DFT results

- Ti2CrSi6 (space group C222): DFT-PBE formation energy -0.4 eV/atom
- indium oxyfluoride (space group #70): DFT-PBE formation energy -2.0 eV/atom
- ordered Ge0.75Si0.25 (space group #115): DFT-r2SCAN formation energy 0.0 eV/atom
- InBP2 (space group #115): DFT-r2SCAN formation energy 0.0 eV/atom
- ordered In0.75Ga0.25As0.5Sb0.5 (space group #160): DFT-PBE formation energy -0.2 eV/atom
- alpha-cristobalite germanium dioxide (space group #92): DFT (LDA) (remark: doubtful: it includes the strain energy of another functional's geometry) formation energy -1.8 eV/atom; vs lab value: GeO2 (hexagonal, P3121): formation enthalpy -551 kJ/mol (298 K)
- LiCaGa2 (space group F-43m): PET-MAD-S 1.6 (machine-learned potential) formation energy -0.3 eV/atom
- MoCrC2 (space group #194): PET-OMat-S (machine-learned potential) formation energy 0.0 eV/atom
- Mn4Ni3Pd (space group #229): WC (remark: doubtful: it includes the strain energy of another functional's geometry) formation energy 0.0 eV/atom
- Cd3Ag2Cu7 (space group #115): DFT-PBEsol formation energy 0.1 eV/atom
- Sc2BN3 (space group #164): LAK (remark: doubtful: it includes the strain energy of another functional's geometry) formation energy -0.8 eV/atom
- ordered In0.625Ga0.375Se (space group #5): DFT-PBEsol formation energy -0.4 eV/atom